Simulation summary

| Formula | Space group | Theory | Volume [Å³/atom] |
|---|---|---|---|
| Sr3In2Ga9 | Immm, no. 71 | DFT-r2SCAN | 22.5 |
| RbHg2O2 | P-1, no. 2 | DFT-r2SCAN | 22.7 |